First-principles data

At the r2SCAN+U+rVV10 shifted to the HSE06 gap level, Fe$_{2}$PuCl$_{8}$ (#12) shows a calculated offset of the absorption onset above the band gap of 0.03 eV, an absorption threshold for vertical transitions at α = 10 μm⁻¹ of 0.66 eV, a direct-transition absorption coefficient α(589 nm) of 0.97 per μm and a η$_{max}$ of an ideal 0.5 μm thick solar cell (direct transitions only) of 14.5 %.
At the r2SCAN shifted to the HSE06 gap level, Li2Sc2USe6 (C2/m) shows a calculated offset of the absorption onset above the band gap of 0.31 eV, an absorption threshold for vertical transitions at α = 10 μm⁻¹ of 3.38 eV, a direct-transition absorption coefficient α(589 nm) of 0.00 per μm and a η$_{max}$ of an ideal 0.5 μm thick solar cell (direct transitions only) of 13.6 %.
According to r2SCAN shifted to the HSE06 gap, CsRh$_{3}$S$_{5}$ (#12) has a calculated offset of the absorption onset above the band gap of 0.49 eV, an absorption threshold for vertical transitions at α = 10 μm⁻¹ of 1.81 eV, a direct-transition absorption coefficient α(589 nm) of 27 per μm and a η$_{max}$ of an ideal 0.5 μm thick solar cell (direct transitions only) of 19.0 %.
At the r2SCAN shifted to the HSE06 gap level, Na2MnUSe4 (P2/m) shows a calculated offset of the absorption onset above the band gap of 0.39 eV, an absorption threshold for vertical transitions at α = 10 μm⁻¹ of 2.80 eV, a direct-transition absorption coefficient α(589 nm) of 0.00 per μm and a η$_{max}$ of an ideal 0.5 μm thick solar cell (direct transitions only) of 12.6 %.
According to r2SCAN shifted to the HSE06 gap, Li$_{2}$MgUS$_{4}$ (#10) has a calculated offset of the absorption onset above the band gap of 0.33 eV, an absorption threshold for vertical transitions at α = 10 μm⁻¹ of 2.70 eV, a direct-transition absorption coefficient α(589 nm) of 0.00 per μm and a η$_{max}$ of an ideal 0.5 μm thick solar cell (direct transitions only) of 11.6 %.
At the r2SCAN+U+rVV10 shifted to the HSE06 gap level, V3TeI4Br3 (P1) shows a calculated offset of the absorption onset above the band gap of 0.07 eV, an absorption threshold for vertical transitions at α = 10 μm⁻¹ of 1.70 eV, a direct-transition absorption coefficient α(589 nm) of 12 per μm and a η$_{max}$ of an ideal 0.5 μm thick solar cell (direct transitions only) of 29.0 %.
At the r2SCAN+rVV10 shifted to the HSE06 gap level, Sr$_{2}$AuAs (#166) shows a calculated offset of the absorption onset above the band gap of 0.47 eV, an absorption threshold for vertical transitions at α = 10 μm⁻¹ of 1.62 eV, a direct-transition absorption coefficient α(589 nm) of 21 per μm and a η$_{max}$ of an ideal 0.5 μm thick solar cell (direct transitions only) of 10.6 %.
At the r2SCAN shifted to the HSE06 gap level, K$_{2}$CuMnS$_{4}$ (#70) shows a calculated offset of the absorption onset above the band gap of 0.22 eV, an absorption threshold for vertical transitions at α = 10 μm⁻¹ of 1.38 eV, a direct-transition absorption coefficient α(589 nm) of 16 per μm and a η$_{max}$ of an ideal 0.5 μm thick solar cell (direct transitions only) of 24.2 %.
At the r2SCAN+rVV10 shifted to the HSE06 gap level, LuAuS$_{2}$ (#194) shows a calculated offset of the absorption onset above the band gap of 1.08 eV, an absorption threshold for vertical transitions at α = 10 μm⁻¹ of 3.65 eV, a direct-transition absorption coefficient α(589 nm) of 0.00 per μm and a η$_{max}$ of an ideal 0.5 μm thick solar cell (direct transitions only) of 0.7 %.
According to r2SCAN+U shifted to the HSE06 gap, Li$_{5}$Ni$_{3}$Ti$_{2}$O$_{10}$ (#2) has a calculated offset of the absorption onset above the band gap of 0.12 eV, an absorption threshold for vertical transitions at α = 10 μm⁻¹ of 2.24 eV and a η$_{max}$ of an ideal 0.5 μm thick solar cell (direct transitions only) of 20.6 %.
At the r2SCAN shifted to the HSE06 gap level, InSb$_{2}$O$_{4}$Br (#123) shows a calculated offset of the absorption onset above the band gap of 0.80 eV, an absorption threshold for vertical transitions at α = 10 μm⁻¹ of 3.62 eV, a direct-transition absorption coefficient α(589 nm) of 0.00 per μm and a η$_{max}$ of an ideal 0.5 μm thick solar cell (direct transitions only) of 5.8 %.
At the r2SCAN+U shifted to the HSE06 gap level, MnTaVO$_{6}$ (#163) shows a calculated offset of the absorption onset above the band gap of 0.01 eV, an absorption threshold for vertical transitions at α = 10 μm⁻¹ of 2.18 eV, a direct-transition absorption coefficient α(589 nm) of 8.0 per μm and a η$_{max}$ of an ideal 0.5 μm thick solar cell (direct transitions only) of 20.9 %.
According to r2SCAN shifted to the HSE06 gap, chalcopyrite ZnGeAs$_{2}$ has a calculated offset of the absorption onset above the band gap of 0.12 eV, an absorption threshold for vertical transitions at α = 10 μm⁻¹ of 2.13 eV, a direct-transition absorption coefficient α(589 nm) of 9.0 per μm and a η$_{max}$ of an ideal 0.5 μm thick solar cell (direct transitions only) of 28.3 %.
At the r2SCAN+rVV10 shifted to the HSE06 gap level, Ba$_{2}$Mg$_{2}$As$_{3}$ (#12) shows a calculated offset of the absorption onset above the band gap of 0.17 eV, an absorption threshold for vertical transitions at α = 10 μm⁻¹ of 2.04 eV, a direct-transition absorption coefficient α(589 nm) of 12 per μm and a η$_{max}$ of an ideal 0.5 μm thick solar cell (direct transitions only) of 22.9 %.
According to r2SCAN+U shifted to the HSE06 gap, PaV$_{3}$O$_{6}$ (#146) has a calculated offset of the absorption onset above the band gap of 0.00 eV, an absorption threshold for vertical transitions at α = 10 μm⁻¹ of 1.76 eV, a direct-transition absorption coefficient α(589 nm) of 23 per μm and a η$_{max}$ of an ideal 0.5 μm thick solar cell (direct transitions only) of 30.9 %.
According to r2SCAN+U shifted to the HSE06 gap, TiVO4 (Cmmm) has a calculated offset of the absorption onset above the band gap of 0.43 eV, an absorption threshold for vertical transitions at α = 10 μm⁻¹ of 3.93 eV, a direct-transition absorption coefficient α(589 nm) of 0.00 per μm and a η$_{max}$ of an ideal 0.5 μm thick solar cell (direct transitions only) of 6.3 %.
According to r2SCAN+U shifted to the HSE06 gap, YCrTaO$_{6}$ (#163) has a calculated offset of the absorption onset above the band gap of 0.21 eV, an absorption threshold for vertical transitions at α = 10 μm⁻¹ of 2.72 eV, a direct-transition absorption coefficient α(589 nm) of 0.00 per μm and a η$_{max}$ of an ideal 0.5 μm thick solar cell (direct transitions only) of 11.8 %.
At the r2SCAN shifted to the HSE06 gap + SOC level, ZnBe$_{2}$Te$_{3}$ (#9) shows a calculated offset of the absorption onset above the band gap of 0.88 eV, an absorption threshold for vertical transitions at α = 10 μm⁻¹ of 3.68 eV, a direct-transition absorption coefficient α(589 nm) of 0.00 per μm and a η$_{max}$ of an ideal 0.5 μm thick solar cell (direct transitions only) of 2.1 %.
According to r2SCAN+rVV10 shifted to the HSE06 gap, Na$_{2}$YScTe$_{4}$ (#10) has a calculated offset of the absorption onset above the band gap of 0.66 eV, an absorption threshold for vertical transitions at α = 10 μm⁻¹ of 2.47 eV, a direct-transition absorption coefficient α(589 nm) of 0.52 per μm and a η$_{max}$ of an ideal 0.5 μm thick solar cell (direct transitions only) of 15.3 %.
At the r2SCAN shifted to the HSE06 gap level, Sr$_{2}$RhO$_{5}$ (#62) shows a calculated offset of the absorption onset above the band gap of 0.05 eV, an absorption threshold for vertical transitions at α = 10 μm⁻¹ of 1.75 eV, a direct-transition absorption coefficient α(589 nm) of 34 per μm and a η$_{max}$ of an ideal 0.5 μm thick solar cell (direct transitions only) of 29.2 %.
At the r2SCAN+rVV10 shifted to the HSE06 gap level, LiSr2PuSe4 (P2/m) shows a calculated offset of the absorption onset above the band gap of 0.30 eV, an absorption threshold for vertical transitions at α = 10 μm⁻¹ of 3.09 eV, a direct-transition absorption coefficient α(589 nm) of 0.16 per μm and a η$_{max}$ of an ideal 0.5 μm thick solar cell (direct transitions only) of 16.5 %.
According to r2SCAN+rVV10 shifted to the HSE06 gap, FrRbVS$_{3}$ (#12) has a calculated offset of the absorption onset above the band gap of 0.12 eV, an absorption threshold for vertical transitions at α = 10 μm⁻¹ of 3.51 eV, a direct-transition absorption coefficient α(589 nm) of 0.00 per μm and a η$_{max}$ of an ideal 0.5 μm thick solar cell (direct transitions only) of 13.0 %.
According to r2SCAN shifted to the HSE06 gap, HfZr$_{2}$Ni$_{4}$Bi$_{4}$ (#121) has a calculated offset of the absorption onset above the band gap of 0.73 eV, an absorption threshold for vertical transitions at α = 10 μm⁻¹ of 1.54 eV, a direct-transition absorption coefficient α(589 nm) of 53 per μm and a η$_{max}$ of an ideal 0.5 μm thick solar cell (direct transitions only) of 9.0 %.
According to r2SCAN shifted to the HSE06 gap, B8 BeSe has a calculated offset of the absorption onset above the band gap of 2.61 eV, an absorption threshold for vertical transitions at α = 10 μm⁻¹ of 3.72 eV, a direct-transition absorption coefficient α(589 nm) of 0.00 per μm and a η$_{max}$ of an ideal 0.5 μm thick solar cell (direct transitions only) of 0.1 %.